Computed values

Compound & Space group & Case & Method & Remark & Result \\
\hline
CF$_{4}$ on fluorinated rutile SnO$_{2}$(110) (4.7 terminal F and 4.7 bridging F per nm²) & - & 0.78 intact molecules per nm² & ωB97M-V//r²SCAN+rVV10 & not checked against measurements; depends on the slab's thickness & E$_{ads}$ (negative for stable adsorption) -0.23 eV \\
the aqueous equilibrium [Co(CH2N5)(H2O)5]²⁺ + CH2N5⁻ ⇌ [Co(CH2N5)(CH3N5)(OH)(H2O)3]⁺ + H2O & - & ligand, in any protonation state: 5-aminotetrazolate & r²SCAN-D4/SMD//B3LYP-D4 with no outer waters & the same calculation in ωB97M-V/SMD missed its lab check; the method's mean absolute error on like measurements is 10.1 log units; a ligand is largely a radical, so the oxidation state is only formal & log K for binding at 25 °C 18.2 \\
cubic boron nitride (BN) & F-43m, no. 216 & carbon replacing boron, N↑ − N↓ equivalent to 0 μB at q = +1 and 1 μB at q = 0 & HISS & one charge is never the lowest (negative U) & ΔQ in the one-dimensional configuration coordinate diagram (+1/0) 1.71 amu^½ Å; largest atomic displacement between the +1 and 0 charge states 0.31 Å \\
polar orthorhombic (Pca21) ZrO2 with Mg on 6.25% of the cation sites and compensating vacancies on 3.12% of the O sites & - & clamped to the polar phase's (111) plane at +2% biaxial strain, in its own lowest orientation, one quasi-random Zr30Mg2O62 cell & r²SCAN+rVV10 & not checked against measurements; the best-oriented polar phase is strongly distorted & smallest pseudocubic lattice constant 5.094 Å; middle pseudocubic lattice parameter 5.125 Å; long-axis lattice parameter of the pseudocubic cell 5.260 Å \\
wurtzite aluminium nitride & P6$_{3}$mc, no. 186 & yttrium replacing aluminum neighboring boron replacing aluminum, charge -1, Cs symmetry, local vibrational mode: the highest of 3, mainly a stretch of N-B & DFT-r2SCAN & - & isotopic shift Δν in the harmonic approximation (¹⁰B relative to ¹¹B at the B atom of the defect) 27.9 1/cm; ν$_{harm}$(¹⁵N) − ν$_{harm}$(¹⁴N) for substitution of one N at a distance of 1.52 Å from the defect B -7.9 1/cm \\
amorphous Ga-Zn-O with Ga:Zn = 1:2 & - & O atom (bonded to 1 Ga and 2 Zn; 2.84 Å from the defect) at an O vacancy holding one H (charge +1; as H on metal; the missing O was bonded to 1 Ga and 3 Zn; nearest metals Zn at 1.7 Å, Zn at 2.3 Å, Zn at 2.5 Å, Zn at 2.6 Å and Ga at 3.3 Å) & DFT-r2SCAN & such values missed their lab check; a learned potential made the glass; includes a lasting rearrangement of the glass & ¹⁷O quadrupolar coupling constant C_Q 5.55 MHz; EFG asymmetry parameter η 0.24 \\
monoclinic Al$_{7}$BN$_{8}$ & Cm, no. 8 & arsenic replacing nitrogen, ordered alloy structure, 2a position with a local environment of 1 B and 3 Al, site–neighbour distances averaging 1.83 Å & DFT-r2SCAN & this charge state isn't settled & local magnetic moment on the As atom in charge state +1, within its PAW sphere 0.31 Bohr magnetons \\
interstitial O near the monoclinic HfO$_{2}$(001)/amorphous SiO$_{2}$ interface & - & distance to interface 1 = 5.5 Å, in a-SiO$_{2}$, CN(O) = 1 at q = +2, CN(Si) = 2 at q = -2 & DFT-HSE06 & one site in one model; its depth differs with its charge; this method missed its lab check & Fermi contact coupling of 17O at the atom carrying the most spin, charge state -1 -46.4 MHz \\
amorphous InGaZnO_x (In/Ga/Zn molar ratio 2/1/2) & - & Zn atom (bonded to 3 O and 1 H; to 4 O without the defect; 1.77 Å from the defect) at an O vacancy holding one H (charge +1; as H on metal; the missing O was bonded to 1 In, 1 Ga and 1 Zn; nearest metals Ga at 1.9 Å, Zn at 2.2 Å, Zn at 2.7 Å, In at 3.0 Å and Ga at 3.7 Å) & DFT-r2SCAN & not checked against measurements; a learned potential made the glass; without the cell's charged background, about 0.2 eV higher per unit of positive charge; with the core hole its sign may differ & Zn 1s XPS binding energy shift (initial-state approximation) referenced to the mean of all Zn sites in the defect-free film 0.62 eV; Zn 1s binding energy shift in the initial-state approximation, relative to the same atom without the defect 0.56 eV \\
gas-phase dissociative electron attachment e⁻ + CoCp(CO)(NCMe) → Co(CO)(NCMe) + Cp⁻ & - & NCMe: acetonitrile & B2GP-PLYP-D3(BJ)//ωB97X-D3(BJ) & not checked against measurements; a ground state's spin is unsure; spin-contaminated & thermochemical threshold at 0 K 1.09 eV \\
β-Si3N4(0001) with 6.0 NH2 and 6.0 NH per nm² & - & etch step (*N)SiF3 + HCl(g) + NH3(g) → *NH + NH3(g) + SiClF3(g) (HCl breaking the last Si-N back bond, with NH3 as the proton's relay; once the site has reacted with 2 HF), 1.50 nm² cell & transition-state theory on HSE06-D3(BJ)//r²SCAN+rVV10 & r2SCAN+rVV10 missed its lab check on barriers; a higher saddle may lie on the way; a proton is already shared or passed in the adsorbed state; the products lie above the transition state & log base 10 of the per-second reaction rate constant of the adsorbed species at 25 °C -11.1; log base 10 of the per-second reaction rate constant of the adsorbed species at 250 °C -1.0; log base 10 of the per-second reaction rate constant of the adsorbed species at 600 °C 4.3 \\
tetragonal copper dialuminide (CuAl$_{2}$) & I4/mcm, no. 140 & yttrium replacing aluminum & PBEsol on r²SCAN geometries & not checked against measurements & solution energy of Y relative to bulk Y and bulk Al -0.53 eV \\
RuSi & Pm-3m & Ru migration by the vacancy mechanism, self-diffusion, rich limits set by the pure elements or spontaneous vacancies, ignoring other compounds & DFT-r2SCAN & this method missed its lab check; sensitive to the numerical settings; diffusion in real samples may be far faster & activation energy of diffusion with equilibrium vacancies, Ru-rich 5.13 eV; activation energy of diffusion with equilibrium vacancies, Si-rich 4.86 eV \\
4H-carborundum & - & titanium replacing silicon neighboring phosphorus replacing silicon, 4H polytype, charge 0, spin 1/2, on the quasi-cubic site of Si and the quasi-cubic site of Si, about C1 symmetry, nucleus: Si with 4 C at 1.84 to 1.90 Å, 3.19 Å from the atom with the most spin & r²SCAN on HSE06 geometries & the isotropic part lacks core polarization & isotropic HFCC of ²⁹Si -35.0 MHz; anisotropic ²⁹Si hyperfine constant b (A∥ = a + 2b) -1.38 MHz \\
Ca-doped InP (F-43m, 6.25% of In sites substituted, 1.2×10²¹ cm⁻³) & - & periodic doping, neutral charge state, lattice vectors held at pristine r2SCAN+rVV10 values, SOC off & DFT-r2SCAN & not checked against measurements & shift of the valence band maximum on doping, referenced to the host atomic cores 0.029 eV; unfolded spectral weight of the valence band maximum 94 %; Ca share of the VB edge 2.9 %; CBM shift upon doping, with host-core alignment 0.192 eV; remaining spectral weight at the bottom of the conduction band 90 %; Ca character of the CBM 0.2 % \\
Co(acac)3 adsorbed on Si-terminated CoSi2(111) precovered with 2.0 acac per nm² & - & 1.49 nm² cell, acac: acetylacetonate & rev-vdW-DF2 & - & Bader charge on the adsorbate (net) -0.01 e; ΔΦ$_{ads}$ -0.03 eV; highest-frequency harmonic mode of the adsorbate 3111 1/cm \\